WSSe bilayer sliding from AbA BcB to AbA CaC stacking, lower layer Se-W-S and upper layer S-W-Se from the bottom, compressed along the stacking direction at 4 GPa, stacking written bottom first, anions in caps
functional: DFT (LDA)
remark: not checked against measurements
shear-type domain boundary energy (Frenkel-Kontorova): 1.695 eV/nm
line energy of a tensile domain wall in the Frenkel-Kontorova model: 2.660 eV/nm
tensile domain wall width (Frenkel-Kontorova model): 3.86 nm